tetragonal Rb5NaO2Te (space group P4/mmm); RS-DDH; calculated widest band gap in the vicinity of the Fermi level: 2.641 eV; calculated highest occupied to lowest unoccupied eigenvalue gap: 2.641 eV
triclinic CsP2H3O6 (space group P-1), neutral oxygen vacancy defect (Vac_O) (site 3 of 6), 24-atom supercell; DD-r2SCANH; calculated widest band gap in the vicinity of the Fermi level: 7.716 eV; calculated highest occupied to lowest unoccupied eigenvalue gap: 7.716 eV
15R-SiC, bismuth replacing silicon (Bi_Si) (site 3 of 5), substitution level 1/20; GFN1-xTB (tight binding); calculated widest band gap in the vicinity of the Fermi level: 2.108 eV; calculated highest occupied to lowest unoccupied eigenvalue gap: 0.000 eV [experiment: undoped SiC (15R, R3m): band gap = 3.02 eV (0 K, indirect)]
1T-PtS2 (space group P-3m1), tantalum replacing platinum (Ta_Pt), substitution level 1/9; HSE06; calculated widest band gap in the vicinity of the Fermi level: 0.765 eV; calculated highest occupied to lowest unoccupied eigenvalue gap: 0.463 eV; net spin magnetic moment per cell: 1 μB; highest spin moment of any atom: 0.477 μB [experiment: undoped PtS2 (P-3m1): band gap = 0.95 eV (layer-type structure)]
monoclinic SnGe4O9 (space group C2), neutral copper in an interstitial position (Cu_i), 28-atom supercell; HSE06; calculated widest band gap in the vicinity of the Fermi level: 1.938 eV; calculated highest occupied to lowest unoccupied eigenvalue gap: 0.976 eV; net spin magnetic moment per cell: 1 μB; highest spin moment of any atom: 0.161 μB
trigonal Cd4Se3Te (space group P3m1), neutral interstitial cadmium (Cd_i), 48-atom supercell; r2SCAN-L; calculated widest band gap in the vicinity of the Fermi level: 0.279 eV; calculated highest occupied to lowest unoccupied eigenvalue gap: 0.000 eV
rhombohedral SiBiSe3 (space group R-3); SCAN+rVV10; calculated widest band gap in the vicinity of the Fermi level: 0.903 eV; calculated highest occupied to lowest unoccupied eigenvalue gap: 0.903 eV
monoclinic In5Al3P3As5 (space group Pm); BEEF-vdW; calculated widest band gap in the vicinity of the Fermi level: 0.807 eV; calculated highest occupied to lowest unoccupied eigenvalue gap: 0.807 eV
triclinic CdZn3Te4 (space group P1); r2SCAN; calculated widest band gap in the vicinity of the Fermi level: 1.488 eV; calculated highest occupied to lowest unoccupied eigenvalue gap: 1.488 eV
Sc2S2Se (space group Immm); HSE06; calculated widest band gap in the vicinity of the Fermi level: 2.142 eV; calculated highest occupied to lowest unoccupied eigenvalue gap: 2.142 eV
triclinic ZnN6 (space group P1), germanium replacing zinc (Ge_Zn), substitution level 1/4; HSE12s; calculated widest band gap in the vicinity of the Fermi level: 4.158 eV; calculated highest occupied to lowest unoccupied eigenvalue gap: 4.158 eV
Y3MnAlPS6 (space group P1), close pair; HSE12 (remark: not the ground state); calculated widest band gap in the vicinity of the Fermi level: 0.712 eV; calculated highest occupied to lowest unoccupied eigenvalue gap: 0.473 eV; net spin magnetic moment per cell: 8 μB; highest spin moment of any atom: 4.153 μB